Computed values

Compound; Space group; Case; Theory; Remark; Result
Ga2SbP; Pmc21; -; B3LYP; -; calculated band gap 1.23 eV
Bi₂In₃SbTe₉; -; neutral bismuth monovacancy in a sheet, 30-site supercell; TASK; doubtful; work function φ 4.54 eV
MoSn₂; I4/mcm; substitutional cadmium on the tin site, substituted fraction x = 1/16; r2SCAN-L; -; density of states N(E) averaged over approximately EF ± 0.4 eV 0.516 states/eV per atom
MgCd₃SeTe₃; Amm2; neutral selenium monovacancy, 32-atom simulation cell, with respect to the elemental phases; PBEsol+D3(BJ); doubtful: it includes the strain energy of another functional's geometry; formation energy 3.17 eV
Ba₂VS₄; P2₁/m; substitutional niobium on the vanadium site, substituted fraction x = 1/4; optB88-vdW; -; "density of states N(E) averaged over approximately EF ± 0.4 eV 0.351 states/eV per atom; near-EF spin polarization 83.88 %; net spin magnetisation per cell 3.988 Bohr magnetons; largest on-site spin moment 1.462 Bohr magnetons"
double perovskite Ba₂YbNbO₆; -; substitutional fluorine on the oxygen site, substituted fraction x = 1/18; GGA-PBEsol; -; energy of substitution 0.33 eV
HfTi2Sb; Cmcm; (010) surface, 10.0 Å film; MS1; doubtful: it includes the strain energy of another functional's geometry; surface energy per unit area 1.61 J m-2
Ca5Se4Te; I4/m; -; PET-MAD-S 1.6 (machine-learned potential); -; E_form -2.23 eV atom⁻¹
Nb₇Au; P4/mmm; neutral interstitial boron atom, 32-site supercell; DFT-LDA; -; density of states N(E) averaged over approximately EF ± 0.4 eV 0.881 states/eV per atom
tetragonal LaVO4; I41/amd; Pt substituting for V, 12.5% Pt; TM; -; "net spin magnetisation per cell 1.001 Bohr magnetons; largest on-site spin moment 0.442 Bohr magnetons"
enargite-type Cu₃SbS₄; -; substitutional rhodium on the copper site (site 2 of 2), substituted fraction x = 1/12; r²SCAN; doubtful: the average over energy may be far from the value at the Fermi level itself, and can even change the other way; density of states N(E) averaged over approximately EF ± 0.4 eV 0.361 states/eV per atom
Cu₂SiSSe₂; Cmc2₁; -; MACE-MPA-0 (machine-learned potential); -; E_form -0.32 eV atom⁻¹